* CH3N* dissociation to CH2N* + H* at the (10-15) surface of ruthenium: RPBE//rev-vdW-DF2 energy barrier for the surface reaction from the adsorbed initial state 0.75 eV